Computed values

CoCp(CO)2 adsorbed on hydroxylated hexagonal La2O3(0001), with 10.0 OH per nm², intact molecule, surface coverage 0.83 nm^-2 by r2SCAN+rVV10 (remark: one of several forms of this termination; the surface is metastable, as it has a lower form; a bond of the surface opens) => shortest bond from adsorbate C to surface La 3.09 Å, shortest bond from adsorbate O to surface La 2.55 Å, shortest bond from adsorbate C to surface O 1.27 Å, shortest hydrogen bond (O-H···O, from the surface's H to the acceptor) 2.23 Å, largest change in C-O bond length on adsorption 0.185 Å, largest change in Co-C bond length on adsorption 0.153 Å